Y2ScN3 [P-3m1, No. 164]; r²SCAN; mean electron effective mass 0.22 electron masses
rock-salt AgBr [Fm-3m], O substituting for Br, 1 in 16; GGA-PBEsol; computed gap between filled and empty levels 0.000 eV; computed widest gap near the Fermi level 0.364 eV [expt.: undoped AgBr (Fm-3m): band gap 2.68 eV (indirect)]